Simulation summary

crystal; space group; case; theory; average distance from each atom to its closest neighbor [Å]; film thickness measured between the outermost atomic centers [Å]; minimum distance between any two atoms [Å]
TiNb4AlC2; P-6m2; (11-20) surface, 4.6 Å film; PBEsol; 2.247; 3.057; 2.059